Formula, Space group, Functional, HSE06 mean altermagnetic band splitting [eV]
Fe3SbAs2O12, P2_1/c, a test of r2SCAN+U's magnetic order (no splitting calculated), 0.000
MoNaF4, I4_1md, a study of an altermagnet's splitting in HSE06 (with r2SCAN's k-mesh correction), 0.017
RuCl2F2, P2_1/c, a test of r2SCAN+rVV10's magnetic order (no splitting calculated), 0.000
Cu2NaF6, Imma, a test of r2SCAN's magnetic order (no splitting calculated), 0.000
FeBaO2F, P6_3/mmc, a test of r2SCAN+rVV10's magnetic order (no splitting calculated), 0.000
RuAlO4, P2_1/c, a test of r2SCAN's magnetic order (no splitting calculated), 0.000
WMn2O5, I4_1/amd, a test of r2SCAN+U's magnetic order (no splitting calculated), 0.000
CoO2, Pnnm, a test of r2SCAN+U's magnetic order (no splitting calculated), 0.000